DFT (PBE) predicts that CsRbW4O12 (F-43m) (remark: doubtful: it includes the strain energy of another functional's geometry) has an alloy formation enthalpy from the Fd-3m parent compounds CsW2O6 and RbW2O6 of 0.049 meV per atom.